DFT results

BaYCu₂Ge₂ (P3̄m1) by PET-OMat-S (machine-learned potential) -> wavenumber of the lowest-lying optical phonon at the Brillouin zone centre (negative if imaginary) 65.12 cm⁻¹
Hg₂Zn₃SSe₄ (R3m), biaxially strained by +3.6% in the (112̄0) plane by GGA-PBEsol -> wavenumber of the lowest-lying optical phonon at the Brillouin zone centre (negative if imaginary) 22.51 cm⁻¹
SrCuAgSiSSe₃ (P1), lattice parameters set to SrCuAgGeSSe₃ values by MACE-MPA-0 (machine-learned potential) -> wavenumber of the lowest-lying optical phonon at the Brillouin zone centre (negative if imaginary) 23.99 cm⁻¹
CdHgZn₂Se₄ (P4̄2m) by r²SCAN -> wavenumber of the lowest-lying optical phonon at the Brillouin zone centre (negative if imaginary) 31.61 cm⁻¹